Within r²SCAN-D4/SMD//B3LYP-D4, the aqueous cleavage of the Si-N bond of Si(OH)3-NH2 (a cluster model of silicon nitride) by water (helped by H3PO4) (3 further explicit waters, etchant at 1 mol/L, associative path) (remark: this method missed its lab check; another of the molecules may react from a side branch more easily; ωB97M-V's Si-N barriers are far below those from measured etch rates) is found to have a free energy of activation ΔG_act (25 °C, max. rise from reactants or any prior minimum) of 35.4 kJ/mol and a log10 of the pseudo-first-order Eyring rate constant per bond in s⁻¹ at 25 °C and 1 mol/L etchant of 6.6.

MoO₂(OH)–OMoO₂OH + H2O (aqueous Mo–O cleavage, MoO₃ cluster model) (no extra explicit waters, [etchant] = 1 mol/L, by hydrolysis) was studied in LC-ωPBE-D3(BJ)/SMD//B3LYP-D4 (remark: this method missed its lab check; the metal has fewer neighbors than in many solids, so may react far more easily than its film; the metal may hold too few waters; ωB97M-V's barriers on metals are below measured ones; forms with a further bridge, which can be much lower, were left out), where its free energy of activation ΔG_act (25 °C, max. rise from reactants or any prior minimum) equals 35.2 kJ/mol and its log10 of the pseudo-first-order Eyring rate constant per bond in s⁻¹ at 25 °C in pure water equals 6.6.

Within ωB97M-V/SMD//B3LYP-D4, the aqueous Zr(OH)₃-OZr(OH)₃ + HF reaction (Zr–O cleavage, ZrO₂ cluster model) (2 additional explicit waters, etchant concentration 1 mol/L, via initial coordination of the entering group to the metal) (remark: this method missed its lab check; the metal has fewer neighbors than in many solids, so may react far more easily than its film; the metal may hold too few waters; ωB97M-V's barriers on metals are below measured ones; forms with a further bridge, which can be much lower, were left out) is found to have a free energy of activation ΔG_act (25 °C, max. rise from reactants or any prior minimum) of 56.1 kJ/mol and a log10 of the pseudo-first-order Eyring rate constant per bond in s⁻¹ at 25 °C and 1 mol/L etchant of 3.0.

aqueous-phase scission of the silicon–oxygen bond in SiF₃-OSiH₃ (a molecular model for SiO₂) by the F⁻ ion (with 4 extra explicit water molecules and 1 M etchant, via an associative route other than the lowest route identified) was studied in DLPNO-CCSD(T)/CBS//B3LYP-D4 plus ωB97M-V/SMD solvation (remark: this method missed its lab check; rough, as a constrained structure stands in for a saddle), where its free energy of activation ΔG_act (25 °C, max. rise from reactants or any prior minimum) equals 38.3 kJ/mol.

Within ωB97M-V/SMD//B3LYP-D4, Si–Si bond rupture in aqueous medium with HF as the etching species (silicon represented by the cluster Si(SiH₃)(OH)₂–SiH₃) (2 additional explicit water molecules, 1 M etchant, associative mechanism) (remark: this method missed its lab check) is found to have a free energy of activation ΔG_act (25 °C, max. rise from reactants or any prior minimum) of 78.7 kJ/mol, a log10 of the pseudo-first-order Eyring rate constant per bond in s⁻¹ at 25 °C and 1 mol/L etchant of -1.0 and a per-bond log_10(k_TST/L mol⁻¹ s⁻¹) at 25 °C in the dilute limit of -1.0.

the wet chemical oxidation of the Ga-As bond in GaAs (cluster model Ga(OH)₂(H₂O)-AsH₂) by aqueous H₂O₂ (1 further explicit water, etchant at 1 mol/L, a second alternative to the lowest path found, multistep oxidation) was studied in r²SCAN-D4/SMD//B3LYP-D4 (remark: this method missed its lab check; the metal has fewer neighbors than in many solids, so may react far more easily than its film; the metal may hold too few waters; ωB97M-V's barriers on metals are below measured ones), where its free energy of activation ΔG_act (25 °C, max. rise from reactants or any prior minimum) equals 59.8 kJ/mol.

Within PBE0-D3(BJ)/SMD//B3LYP-D4, the cleavage of the Ge–Ge bond in Ge(OH)₂F-GeH₃ (Ge cluster model) by F⁻ in aqueous solution (3 additional explicit water molecules, 1 M etchant, associative mechanism) (remark: this method missed its lab check; B3LYP-D4 and ωB97M-V disagree, so the saddle may be misplaced; a lower path may exist; ωB97M-V's barriers for Ge and SiGe are far above those from measured etch rates) is found to have a free energy of activation ΔG_act (25 °C, max. rise from reactants or any prior minimum) of 145.6 kJ/mol and a log10 of the pseudo-first-order Eyring rate constant per bond in s⁻¹ at 25 °C and 1 mol/L etchant of -12.7.

Within ωB97M-V/SMD//B3LYP-D4, the aqueous cleavage of the Ge-Ge bond of GeH2(GeH3)-GeH3 (a cluster model of germanium) by HF (6 further explicit waters, etchant at 1 mol/L, an alternative to the lowest path found, direct path with no adduct) (remark: this method missed its lab check; rough, as a constrained structure stands in for a saddle; ωB97M-V's barriers for Ge and SiGe are far above those from measured etch rates) is found to have a free energy of activation ΔG_act (25 °C, max. rise from reactants or any prior minimum) of 157.1 kJ/mol.

Within LC-ωPBE-D3(BJ)/SMD//B3LYP-D4, the solution-phase (water) oxidation of the Si-C bond of Si(OSiH₃)₂(OH)-CH₃, a low-k organosilicate cluster model, by HO₂⁻ (microsolvated by 3 additional H2O, c(etchant) = 1 mol/L, oxidation in multiple steps) (remark: this method missed its lab check) is found to have a free energy of activation ΔG_act (25 °C, max. rise from reactants or any prior minimum) of 159.1 kJ/mol and a log10 of the pseudo-first-order Eyring rate constant per bond in s⁻¹ at 25 °C and 1 mol/L etchant of -15.1.

the HF/H₃PO₄-driven aqueous cleavage of the Si-N bond in the SiO_xN_y model cluster Si(OSiH₃)₃-NHSiH₃ (microsolvated by 3 additional H2O, c(preassociated etchant) = 1 mol/L, associative path) was studied in LC-ωPBE-D3(BJ)/SMD//B3LYP-D4 (remark: this method missed its lab check; ωB97M-V's Si-N barriers are far below those from measured etch rates), where its free energy of activation ΔG_act (25 °C, max. rise from reactants or any prior minimum) equals 53.0 kJ/mol and its log10(k_Eyring/s⁻¹) per bond at 25 °C with 1 mol/L pre-associated etchant equals 3.5.

SnF₃–OSn(OH)₃ + H2O (aqueous Sn–O cleavage, SnO₂ cluster model) (+3 explicit H2O, pure H2O, hydrolysis) was studied in ωB97M-V/C-PCM//B3LYP-D4 (remark: this method missed its lab check; the metal has fewer neighbors than in many solids, so may react far more easily than its film; the metal may hold too few waters; ωB97M-V's barriers on metals are below measured ones; forms with a further bridge, which can be much lower, were left out), where its free energy of activation ΔG_act (25 °C, max. rise from reactants or any prior minimum) equals 70.4 kJ/mol and its log10 of the pseudo-first-order Eyring rate constant per bond in s⁻¹ at 25 °C in pure water equals 0.5.

Si-H bond scission in Si(SiH₃)₂(OH)-H by F⁻ and NH₄⁺ in aqueous solution (model of silicon) (microsolvated by 3 additional H2O, c(preassociated etchant) = 1 mol/L, associative path) was studied in DLPNO-CCSD(T)/CBS//B3LYP-D4 plus ωB97M-V/SMD solvation (remark: this method missed its lab check), where its free energy of activation ΔG_act (25 °C, max. rise from reactants or any prior minimum) equals 79.0 kJ/mol and its log10(k_Eyring/s⁻¹) per bond at 25 °C with 1 mol/L pre-associated etchant equals -1.0.